Ba₂BiNbO₆ (R3̄, no. 148), -2% (0001) biaxial strain by GGA-PBEsol -> energy relative to the unstrained cell 8.654 meV/atom, mean in-plane stress, positive in tension -4.387 GPa
stannite-type Cu₂ZnGeTe₄, +1.5% [100] uniaxial strain by SG4 -> energy relative to the unstrained cell 0.770 meV/atom, uniaxial stress, positive in tension 0.654 GPa
BaPbF₆ (barium hexafluoroplumbate) (R3̄, no. 148), +2.25% [11̄00]/[0001] shear strain by GGA-PBEsol -> energy relative to the unstrained cell 0.347 meV/atom, shear stress 0.330 GPa
TaSi2C3 (P3m1), -1% uniaxial strain along [0001] by MACE-MPA-0 (machine-learned potential) -> energy relative to the unstrained cell 1.113 meV/atom, uniaxial stress, positive in tension -2.958 GPa
BaPb₃S₄ (Cmmm, no. 65), +0.8% [010] uniaxial strain by r2SCAN meta-GGA -> energy relative to the unstrained cell 0.666 meV/atom, uniaxial stress, positive in tension 0.929 GPa
hexagonal gallium nitride, ε_biax = +3% in the (101̄0) plane, all other strains zero by WC -> energy relative to the unstrained cell 27.40 meV/atom, mean in-plane stress, positive in tension 11.80 GPa
FeSi (Pm-3m), +1% biaxial strain in the (110) plane by HSE06 hybrid DFT -> energy relative to the unstrained cell 2.840 meV/atom, mean in-plane stress, positive in tension 4.480 GPa
AgF (P63/mmc), -1.2% biaxial strain in the (0001) plane by PET-OMat-S (machine-learned potential) -> energy relative to the unstrained cell 0.411 meV/atom, mean in-plane stress, positive in tension -0.379 GPa
L12 Fe3Ga (Pm-3m), +3% shear strain between [001] and [110] by PET-OMat-S (machine-learned potential) -> energy relative to the unstrained cell 3.767 meV/atom, shear stress 3.310 GPa
Sn₂PtS₃Se₃ (P3m1, no. 156), +2.4% [0001] uniaxial strain, lateral dimensions fixed by r²SCAN+rVV10 -> energy relative to the unstrained cell 1.012 meV/atom, uniaxial stress, positive in tension 0.555 GPa
Y₂GeO₅ (yttrium oxyorthogermanate) (Cmc2₁, no. 36), -1% (001) biaxial strain by GGA-PBEsol -> energy relative to the unstrained cell 2.008 meV/atom, mean in-plane stress, positive in tension -2.475 GPa
Si₅C₃ (R3m, no. 160), +2% [0001] uniaxial strain, lateral dimensions fixed by Tersoff (force field) -> energy relative to the unstrained cell 6.106 meV/atom, uniaxial stress, positive in tension 7.932 GPa
MoNiAl₂ (Fm3̄m, no. 225), +1% (001) biaxial strain by GGA-PBEsol (remark: doubtful) -> energy relative to the unstrained cell 1.665 meV/atom
delafossite LaCuO₂ (R3̄m, no. 166), +2% [112̄0] uniaxial strain by r2SCAN meta-GGA -> energy relative to the unstrained cell 2.630 meV/atom, uniaxial stress, positive in tension 2.325 GPa
ordered Mg₀.₄Hg₀.₂Zn₀.₄Te (R3m, no. 160), +6.75% [0001]/[112̄0] shear strain by r2SCAN meta-GGA -> energy relative to the unstrained cell 6.243 meV/atom, shear stress 0.925 GPa
chlorargyrite (silver chloride), +1.6% [111] uniaxial strain by GFN1-xTB (tight binding) -> energy relative to the unstrained cell 0.126 meV/atom, uniaxial stress, positive in tension 0.124 GPa